Pr2C2S (space group C2/c) / r2SCAN+rVV10 (remark: 4f moments left out) / magnetic moment per atom 0.00 μB/atom
Cu2MgSnTe4 (space group I-42m) / the study of doping limits (r2SCAN+rVV10, against HSE06's band edges) / n-type Fermi-level limit below E_C 0.504 eV / p-type Fermi level limit above E_v -0.02 eV
MgRh2Sb (space group Fm-3m), (221)-oriented surface / r2SCAN meta-GGA / electron work function 4.01 eV
SrZrGeO5 (space group C2/c) / r2SCAN meta-GGA / hole polaron level depth (ε_pol − E_VBM) 2.42 eV / hole self-trapping energy 0.945 eV
Li4Mo3O8 (space group C2), (001)-oriented surface / r2SCAN+U+rVV10 / ionization potential 3.24 eV
Ba3Al3N5 (space group P-1) / HSE06 hybrid DFT / calculated VBM–CBM gap 2.83 eV
Bi4CdTe7 (space group P-3m1) / HSE06+D3 / E_form -0.29 eV per atom
Nb4GaGeC2 (space group P-6m2), (0001)-oriented surface / the study of adsorption in HSE06+D4 (starting from r2SCAN's structures) / energy of adsorption of oxygen from D4-corrected HSE06 -2.80 eV
GeS2-II, (110)-oriented surface / r2SCAN+rVV10 / ionization potential 6.19 eV
SrLaNiO4 (space group I4mm) / r2SCAN meta-GGA / atomic volume 12.9 Å³/atom
Lu5NiPb3 (space group P6_3/mcm) / r2SCAN+rVV10 / atomic volume 24.6 Å³/atom
Ta2W3N6 (space group P6_3/mcm) / HSE06 hybrid DFT / calculated VBM–CBM gap 0.00 eV
MnFe2Co3 (space group P4/mmm) / OFR2 / atomic volume 11.3 Å³/atom
Ir7MoN16 (space group P1) / r2SCAN meta-GGA / E_form 0.29 eV per atom
Ca2CoTaO6 (space group P2_1/m) / r2SCAN+U / E_form -2.85 eV per atom
minrecordite (CaZn(CO3)2) / r2SCAN meta-GGA / theoretical density 3.50 g/cm3 / formation energy with respect to competing phases 0 meV/atom / crystal binding energy relative to isolated atoms 5.56 eV per atom [expt.: density 3.45 g/cm³ (minrecordite)]
ErAsSe (space group P4/nmm), (001)-oriented surface / RPBE / O adsorption energy (RPBE) 1.17 eV / *CO adsorption energy ΔE from RPBE -0.22 eV / RPBE adsorption energy difference ΔE_O − ΔE_CO 1.39 eV
Ti8O9 (space group C2/m), (130)-oriented surface / r2SCAN meta-GGA / electron work function 2.48 eV
rock-salt TaC (space group Fm-3m), dilute Si solute / r2SCAN meta-GGA / ΔH_sol(Si on C site) 3.65 eV / solution energy of Si on the C site at saturation 3.89 eV / volume change per Si atom substituting for C 11.0 Å3
Ba6Ca7 (space group C2/m) / DFT (PBEsol) / mean formation energy of a set of vacancies 0.87 eV
Ag2CdGeTe4 (space group I-4) / HSE06 hybrid DFT / calculated minimum vertical gap between the valence and conduction bands 0.82 eV / calculated E_g (with SOC) 0.57 eV
Gd2Rh2Pb (space group Cmmm), (010)-oriented surface / RPA, on RPBE's structures / ΔE_H* (RPA) -0.81 eV
Y3PtO (space group Cmcm) / HSE06 hybrid DFT / calculated VBM–CBM gap 0.00 eV
K2Cd2O3 (space group P2_1/c) / HSE06 hybrid DFT / calculated minimum vertical gap between the valence and conduction bands 1.93 eV